Simulation summary

## C2 Hf1 N4 (No. 15)
r²SCAN results
D_calc: 3.76 g/cm^3
energy relative to the most stable decomposition products: 41 meV atom⁻¹
crystal binding energy relative to isolated atoms: 6.43 eV atom⁻¹

## CsBi(SO4)2 (P321)
r2SCAN+rVV10 results
magnetization M: 0.0 Bohr magnetons per atom